DFT results

With DFT-r2SCAN, we obtain for a (110)-oriented surface of Au1 Ba1 Ga1 [P2_13, no. 198] a work function of 2.33 eV.